orthorhombic Si₂Se [Pmmn, no. 59], (001) surface plane
functional: r²SCAN+rVV10
E_vac − EF: 4.78 eV